Calculated properties

## TaZr6N8 in Fm-3m
r2SCAN meta-GGA results
Allen-Dynes logarithmic average frequency ωln calculated with the r2SCAN functional: 30.9 meV
defect-free London length λL with the r2SCAN functional: 50 nm
r2SCAN superconducting coherence length in the clean limit: 57 nm
superconducting gap variation over the Fermi surface (r2SCAN): 30 %
electron–phonon coupling constant times mean square phonon energy in r2SCAN: 1203 meV²

## ReV5Si2 in P-4m2
r2SCAN meta-GGA results
Allen-Dynes logarithmic average frequency ωln calculated with the r2SCAN functional: 29.9 meV
electron–phonon coupling constant times mean square phonon energy in r2SCAN: 315 meV²

## LuScMo2C4 in P-3m1
r2SCAN meta-GGA results
Allen-Dynes logarithmic average frequency ωln calculated with the r2SCAN functional: 25.4 meV
defect-free London length λL with the r2SCAN functional: 71 nm
r2SCAN superconducting coherence length in the clean limit: 5 nm
superconducting gap variation over the Fermi surface (r2SCAN): 30 %
electron–phonon coupling constant times mean square phonon energy in r2SCAN: 2132 meV²
thermodynamic critical field Hc at 0 K: 585 mT

## Cd2Pt5Ti in P4/mmm
r2SCAN meta-GGA results
Allen-Dynes logarithmic average frequency ωln calculated with the r2SCAN functional: 10.6 meV
electron–phonon coupling constant times mean square phonon energy: 35 meV²

## NbTiC2 in R-3m
r2SCAN meta-GGA results
Allen-Dynes logarithmic average frequency ωln calculated with the r2SCAN functional: 36.4 meV
defect-free London length λL with the r2SCAN functional: 42 nm
r2SCAN superconducting coherence length in the clean limit: 120 nm
superconducting gap variation over the Fermi surface (r2SCAN): 37 %
electron–phonon coupling constant times mean square phonon energy in r2SCAN: 1313 meV²
clean-limit depairing current density: 48 MA/cm²

## MoNb3Ti2C6 in C2/m
r2SCAN meta-GGA results
Allen-Dynes logarithmic average frequency ωln calculated with the r2SCAN functional: 25.3 meV
defect-free London length λL with the r2SCAN functional: 56 nm
r2SCAN superconducting coherence length in the clean limit: 22 nm
superconducting gap variation over the Fermi surface (r2SCAN): 34 %
electron–phonon coupling constant times mean square phonon energy in r2SCAN: 1453 meV²
thermodynamic critical field Hc at 0 K: 197 mT

## PbAc2Se in P4/mmm
r2SCAN meta-GGA results
Allen-Dynes logarithmic average frequency ωln calculated with the r2SCAN functional: 8.9 meV
electron–phonon coupling constant times mean square phonon energy: 12 meV²

## Hf6NbN7 in R-3
r2SCAN meta-GGA results
Allen-Dynes logarithmic average frequency ωln calculated with the r2SCAN functional: 18.6 meV
defect-free London length λL with the r2SCAN functional: 47 nm
r2SCAN superconducting coherence length in the clean limit: 24 nm
superconducting gap variation over the Fermi surface (r2SCAN): 34 %
electron–phonon coupling constant times mean square phonon energy in r2SCAN: 1204 meV²

## YTbSe2 in R-3m
r2SCAN meta-GGA results
Allen-Dynes logarithmic average frequency ωln calculated with the r2SCAN functional: 9.1 meV
λL (clean limit): 42 nm
r2SCAN superconducting coherence length in the clean limit: 112 nm
superconducting gap variation over the Fermi surface (r2SCAN): 68 %
electron–phonon coupling constant times mean square phonon energy in r2SCAN: 118 meV²

## RuMg2Y2 in I4/mmm
r2SCAN meta-GGA results
Allen-Dynes logarithmic average frequency ωln calculated with the r2SCAN functional: 15.7 meV
electron–phonon coupling constant times mean square phonon energy in r2SCAN: 82 meV²

## Mo3VTi4C8 in R-3m
r2SCAN meta-GGA results
Allen-Dynes logarithmic average frequency ωln calculated with the r2SCAN functional: 27.9 meV
defect-free London length λL with the r2SCAN functional: 56 nm
r2SCAN superconducting coherence length in the clean limit: 33 nm
superconducting gap variation over the Fermi surface (r2SCAN): 44 %
electron–phonon coupling constant times mean square phonon energy in r2SCAN: 1298 meV²
clean-limit depairing current density: 98 MA/cm²

## TaB in Cmcm
r2SCAN meta-GGA results
Allen-Dynes logarithmic average frequency ωln calculated with the r2SCAN functional: 29.4 meV
electron–phonon coupling constant times mean square phonon energy in r2SCAN: 449 meV²

## Ta4LiC4 in I4/m
r2SCAN meta-GGA results
Allen-Dynes logarithmic average frequency ωln calculated with the r2SCAN functional: 31.7 meV
defect-free London length λL with the r2SCAN functional: 48 nm
r2SCAN superconducting coherence length in the clean limit: 571 nm
superconducting gap variation over the Fermi surface (r2SCAN): 34 %
electron–phonon coupling constant times mean square phonon energy in r2SCAN: 1057 meV²

## PdSbAs in P213
r2SCAN meta-GGA results
Allen-Dynes logarithmic average frequency ωln calculated with the r2SCAN functional: 14.2 meV
electron–phonon coupling constant times mean square phonon energy in r2SCAN: 79 meV²

## Sc6O5N in P-3m1
r2SCAN meta-GGA results
Allen-Dynes logarithmic average frequency ωln calculated with the r2SCAN functional: 18.5 meV
λL (clean limit): 52 nm
r2SCAN superconducting coherence length in the clean limit: 27 nm
superconducting gap variation over the Fermi surface (r2SCAN): 57 %
electron–phonon coupling constant times mean square phonon energy in r2SCAN: 819 meV²

## Cu4TlTeSe2 in P4/mmm
r2SCAN meta-GGA results
Allen-Dynes logarithmic average frequency ωln calculated with the r2SCAN functional: 9.7 meV
electron–phonon coupling constant times mean square phonon energy: 24 meV²